Calculated properties

Q: What does LAK on r2SCAN geometries give for an O atom (bonded to 1 Ga and 3 Zn; 3.02 Å from the defect) at interstitial H (charge -1; as a hydroxyl; nearest metals Ga at 2.4 Å, Zn at 2.5 Å, Ga at 2.5 Å, Zn at 2.7 Å and Zn at 2.8 Å) in a-InGaZnO4 obtained at a quenching rate of 3 K ps⁻¹ (remark: such values missed their lab check; a learned potential made the glass; it may ionize in a larger cell; metals trap two of the electrons, and in HSE06 such forms are almost never as stable as charge +1; includes a lasting rearrangement of the glass)?
A: The electric quadrupole coupling constant C_Q of the O-17 nucleus is -1.71 MHz.